F on O's site in amorphous In-Zn oxide (In:Zn = 1:3), charge -1, as a fluoride ion, with two electrons trapped near it, with F bonded to Zn at 2.11 Å, Zn at 2.13 Å, Zn at 2.20 Å, In at 2.31 Å
functional: r²SCAN
remark: a learned potential made the glass; in a larger cell the conduction band may take its electrons
highest harmonic wavenumber of the defect with the host atoms frozen: 309 cm-1
net atomic charge of that F from Bader analysis: -0.81 e

F on O's site in amorphous In-Ga-Zn oxide (In:Ga:Zn = 2:1:2), charge +1, as a fluoride ion, with F bonded to In at 2.15 Å, Zn at 2.22 Å, In at 2.39 Å
functional: r²SCAN
remark: a learned potential made the glass
highest harmonic wavenumber of the defect with the host atoms frozen: 348 cm-1
net atomic charge of that F from Bader analysis: -0.80 e

Cl interstitial defect in amorphous InGaZnO<sub>4</sub>, cooling rate = 3 K/ps, charge -1, as a chloride ion, with Cl bonded to Zn at 2.41 Å, In at 2.58 Å
functional: r²SCAN
remark: a learned potential made the glass
highest harmonic wavenumber of the defect with the host atoms frozen: 244 cm-1
net atomic charge of that Cl from Bader analysis: -0.64 e

substitutional F at the O site in a-InGaZnO with In:Ga:Zn = 2:2:1, Q = +1, fluoride ion, CN = 2, F–Ga/F–In distances 1.90/2.34 Å
functional: r²SCAN
remark: a learned potential made the glass
highest harmonic wavenumber of the defect with the host atoms frozen: 416 cm-1
net atomic charge of that F from Bader analysis: -0.80 e